Computed values

formula & case & theory & remark & vacuum-level shift upon adsorption (vs. the adsorbate-free surface) [eV] \\
\hline
am-SiO$_{2}$ with a surface OH concentration of 4.1 per nm² & adsorbed product of the step O-H* + O-Zr(NEtMe)3* → (O)2Zr(NEtMe)2* + HNEtMe (earlier: Zr(NEtMe)4 binds at O-H and loses NEtMe as HNEtMe), surface coverage 0.69 nm⁻² & r2SCAN on r2SCAN+rVV10 geometries & one small patch, and a learned potential made the glass; the surface is metastable, as it has a lower form; the product may have lower forms & -0.34 \\
clean AlN(10-10) & intact adsorbed SiH3(NMe2), surface coverage 1.08 nm⁻² & r2SCAN on r2SCAN+rVV10 geometries & at best metastable, as a reacted form is lower & -0.30 \\
amorphous HfO2 with 6.7 OH per nm² & intact adsorbed SiMe2Cl2, coverage 0.84 per nm² & r2SCAN on r2SCAN+rVV10 geometries & one small patch, and a learned potential made the glass; at best metastable, as a reacted form is lower; a bond of the surface opens & 0.30 \\
OH-terminated GaN(0001) with H$_{2}$O replacing OH on one in four of the top Ga atoms & adsorbed product of the step O-H* + ZnEt2 → O-ZnEt* + C2H6, surface coverage 0.95 nm⁻² & r2SCAN on r2SCAN+rVV10 geometries & the slab has an unscreened polarization field; the surface is metastable, as it has a lower form; the product may have lower forms & 0.29 \\